Computed values

orthorhombic GaAl₃P₂Sb₂ (space group Amm2), -3% uniaxial strain along [001] by GGA-PBEsol → conduction-band effective mass 0.14 mₑ
orthorhombic PbSnS₂ (space group Amm2), on the lattice of PbSnSe2 by rVV10 (remark: doubtful) → harmonic average of the effective mass of holes over crystal directions 0.372 mₑ
In3Ga2As5 (space group P4/mmm), on the lattice of In3Ga2Sb5 by SCAN+rVV10 (remark: doubtful) → average DOS within approximately ±0.2 eV of the Fermi level 0.368 states/eV per atom
orthorhombic Ba₄Zn₃Al (space group Pmm2), +0.75% shear strain between [100] and [001] by GGA-PBEsol → average DOS within approximately ±0.2 eV of the Fermi level 0.782 states/eV per atom, strain energy 0.041 meV/atom, τ_shear 0.053 GPa